Task: estimate the DFT (r2SCAN) result for MgZr2Zn (space group P4mm).
Answer: interband ε2 (3 eV) 17 and interband ε2 (5 eV) 6.3

Q: What does DFT (r2SCAN) give for Fe3Ti2Ge (space group P6_3/mmc, no. 194)?
A: The permittivity at 633 nm (ε1) is 0.71 and the permittivity at 633 nm (ε2) is 26.

When TiS2 (1T, P-3m1) is measured, the band gap is 0.17 eV.
Task: estimate the hybrid DFT (HSE06) result for TiS2 (space group I4/m, no. 87).
Answer: calculated least direct gap 1.10 eV and calculated band gap with spin-orbit coupling 0.98 eV

Q: What does r2SCAN shifted to the HSE06 gap give for IrSi3P2 (space group P1, no. 1)?
A: The refractive index at long wavelengths is 3.66, the electronic permittivity is 13.4, the refractive index at 589 nm is 4.50, the birefringence at long wavelengths is 0.193, the birefringence at 589 nm is 0.746 and the onset of direct absorption at 1 per μm is 1.86 eV.

Task: estimate the DFT (r2SCAN) result for MoNb15 (space group Cmmm, no. 65).
Answer: absorption of a small sphere in water (400 to 700 nm) 12 μm²/μm³ and absorption of a small sphere in water (700 to 1350 nm) 4.5 μm²/μm³

Q: What does DFT (r2SCAN) give for Ag2SrF6 (space group P2_1/m, no. 11)?
A: The volume is 14.8 Å³/atom.

Q: What does DFT (r2SCAN) give for AgPt2V (space group P4/mmm, no. 123)?
A: The bulk modulus is 179 GPa.

Task: estimate the r2SCAN+rVV10 result for GaAlBi2 (space group R3m).
Answer: absorption of a small sphere in water (400 to 700 nm) 9.2 μm²/μm³ and absorption of a small sphere in water (700 to 1350 nm) 2.9 μm²/μm³